Calculated properties

Task: estimate the DFT-r2SCAN result for ThNiAs [I4_1md, #109].
Answer: ρλ product along the least favorable axis 35.6 ×10⁻¹⁶ Ω m²